Calculated properties

Crystal, Symmetry, Case, Functional, Remark, Result
antiparallel bilayer of boron phosphide sliding from Ab Ba to Ab Cb stacking, -, "site order: bottom to top, uppercase = anion", optB86b-vdW, not checked against measurements; this method probably binds layers somewhat too strongly, interlayer binding energy (in Ab Cb stacking) 22.90 meV/Å²
amorphous In-Ga-Zn oxide (In:Ga:Zn = 1:4:1), -, "In atom (bonded to 6 O; 3.72 Å from the defect) at an O vacancy holding one H (charge -1; as H on metal; the missing O was bonded to 1 In, 2 Ga and 1 Zn; nearest metals Zn at 2.1 Å, In at 2.2 Å, Ga at 2.2 Å, Ga at 2.8 Å and Zn at 3.1 Å)", DFT-r2SCAN, "not checked against measurements; a learned potential made the glass; it may ionize in a larger cell; metals trap two of the electrons, and in HSE06 such forms are almost never as stable as charge +1; without the cell's charged background, about 0.2 eV higher per unit of positive charge; with the core hole its sign may differ", initial-state In 1s binding-energy shift (relative to its element's mean in the defect-free film) -0.41 eV; initial-state In 1s binding-energy shift (relative to the same atom without the defect) 0.07 eV
GaN, -, "F-Mg pair (F_N–Mg_Ga), charge 0, spin 1/2, about C1 symmetry, nucleus: N with 4 Ga at 1.94 to 1.96 Å, 1.96 Å from the atom with the most spin", DD-PBE0 on HSE06 geometries, this charge is never the stable one, isotropic ¹⁴N hyperfine coupling a 26.2 MHz; axial ¹⁴N hyperfine coupling b (A∥ = a + 2b) 2.88 MHz; quadrupole coupling eQVzz/h of ¹⁴N -0.09 MHz; net spin on the atom (in its Voronoi cell) 0.064 electrons
SiH2I adsorbed on Si-terminated tetragonal MoSi2(112) precovered with 4.0 N(CH3)2 per nm², -, 1.24 nm² cell, rev-vdW-DF2, this method missed its lab check on clean surfaces, "formation energy (against SiH4(g), HI(g) and H2(g)) -1.19 eV; change in adsorption energy from the clean surface (positive if weaker) 0.52 eV"
unsupported 6-cation-layer ZrO2 (001) slab cleaved from the monoclinic P21/c phase, -, "2×1 supercell, non-passivated, 1 Be_Zr and 1 V_O in each 54 Å² cell, dopants placed in the interior (middle) layers", one-shot HSE06 on r2SCAN+rVV10 orbitals and geometries, not checked against measurements; the doped film is only metastable; the k-mesh can miss a band edge, ionisation energy (face with the higher vacuum level) 8.92 eV; ionisation energy (face with the lower vacuum level) 8.65 eV; electron affinity (face with the higher vacuum level) 3.76 eV; electron affinity (face with the lower vacuum level) 3.50 eV; calculated band gap (counting any surface states) 5.15 eV
a regular Hf-O bond near the interface of HfO2 on Ge(001), -, "1.8 Å into the amorphous HfO2 from interface 1, the upper (001) face of Ge against HfO2, total charge 0, reaction: among the atoms of Hf-O + H2O, a step that breaks Ge-Ge, O-Hf, O-Hf, Hf-O and O-H and forms Ge-O, Hf-O, Hf-O and O-H", RPBE, one path at one site in one model; a more direct path may be much lower; an end point may not be fully relaxed; the path dips below its start; not checked against measurements, forward barrier 1.65 eV
a-InGaZnO (In:Ga:Zn = 3:2:1), -, "O atom (neighbours Ga at 1.81 Å (which has 4 O), Ga at 1.85 Å (4 O), Zn at 1.96 Å (4 O)), no defects, quench #7, broadening = 1 eV, energy calibrated to expt. ZnO peak", r2SCAN with half a core hole, such values missed their lab check; a learned potential made the glass, onset of the O K-edge absorption (where the cross-section reaches 0.25 Mb) 532.92 eV; centroid of the O K-edge absorption (over 528 to 548 eV) 539.37 eV; peak energy of the O K-edge absorption (the only peak) 538.4 eV
initially unpassivated silver (111) surface with oxygen adsorbed to an areal density of 4.6 atoms/nm², -, lateral cell area of 0.86 nm², r2SCAN+rVV10, "a rebuilt layer, which a real surface needn't reach; from a provisional projection", mean O-Ag ICOHP (added O bonded to 3 Ag) -2.20 eV; mean O-Ag bond order ICOBI (added O bonded to 3 Ag) 0.35
O adatom on W(110), -, "10.5 O/nm² adlayer (6 per cell), weakest-bound atom in its most stable position, in the presence of the other adatoms", rev-vdW-DF2, -, vibrational frequency of O in the fixed host (lowest of three modes) 369 cm⁻¹; vibrational frequency of O in the fixed host (middle of three modes) 422 cm⁻¹; vibrational frequency of O in the fixed host (highest of three modes) 556 cm⁻¹
hexagonal NbSi2, No. 180, "W on the Si site (W_Si), chemical potentials bounded by the elemental phases or spontaneous vacancy formation, competing compounds not considered", optB86b-vdW on r2SCAN geometries, not checked against measurements, "solution energy (Nb-rich, W from bulk W) 1.81 eV; solution energy (Si-rich, W from bulk W) 2.61 eV"
pristine bixbyite-type Y2O3(111), -, "surface O atom (bonded to 3 Y, and to Mo of the adsorbate; 0.4 Å above the adsorbate-free surface's top heavy atom) beside reacted MoF6 (split into F5Mo (on O and Y) and F (on Y)), areal coverage of 0.52 per square nanometer", r2SCAN ΔSCF on r2SCAN+rVV10 geometries, "its lab check passed, but had no case like this; other products may be lower", initial-state part of the O 1s shift (relative to the substrate's own line) 2.91 eV
"fluorinated wurtzite ZnO(10-10), with 11.9 F per nm²", -, "ligand transfer F* + Al(NMe2)3 → NMe2* + AlF(NMe2)2, which hands NMe2 to a top Zn atom (originally bonded to 4 F and 1 O), 1.34 nm² cell", rev-vdW-DF2//r2SCAN+rVV10, "not checked against measurements; the surface is metastable, as it has a lower form", "reaction energy (from the separated reactants to the separated products) -1.14 eV; reaction energy (from the separated reactants to the separated products, in the surface's lowest form found) -1.12 eV"
"initially bare diamond(100), with symmetric dimers (2×1), after adsorbing 7.9 HCl per nm²", -, lateral cell area of 1.01 nm², r2SCAN+rVV10, r2SCAN+rVV10's magnetism here may be an artefact, mean Bader charge (added Cl bonded to 1 C) -0.26 e; mean Cl-C bond length (added Cl bonded to 1 C) 1.789 Å
a bilayer of GaSe-type GaInS2 (S-Ga-In-S from the bottom) on PtSe2 midway between AbC AbbA and AbC BccB stacking, -, "sites lettered from the bottom, anions in capitals, strained to a common lattice", HSE06-D3(BJ) on r2SCAN+rVV10 geometries, not checked against measurements, electrostatic potential step (vacuum above minus below) -363.6 mV
a-In-Ga-O (cation ratio In:Ga = 1:5), -, "11 O atoms (those within 4 Å of the defect) at an O vacancy holding one H (charge -1; as H on metal; the missing O was bonded to 3 Ga; nearest metals Ga at 1.9 Å, Ga at 2.1 Å, Ga at 2.2 Å, Ga at 3.2 Å and Ga at 3.3 Å)", DFT-r2SCAN, "not checked against measurements; a learned potential made the glass; metals trap two of the electrons, and in HSE06 such forms are almost never as stable as charge +1; without the cell's charged background, about 0.2 eV higher per unit of positive charge", mean initial-state O 1s binding-energy shift (relative to the same atoms without the defect) -0.07 eV
a-InGaZnO (In:Ga:Zn = 2:1:3), -, "O atom (neighbours Zn at 1.96 Å (which has 4 O), Ga at 1.99 Å (5 O), Zn at 2.03 Å (4 O), Zn at 2.06 Å (4 O); 3.7 Å from the defect) at interstitial H (charge -1; as H on metal; nearest metals Zn at 1.7 Å, Zn at 1.7 Å, Zn at 2.6 Å, Zn at 2.7 Å and Zn at 3.0 Å)", HSE06 on r2SCAN geometries, such values missed their lab check; a learned potential made the glass; usually not the lowest form at this charge; includes a lasting rearrangement of the glass, quadrupole coupling C_Q of ¹⁷O 2.50 MHz; field-gradient asymmetry η 0.25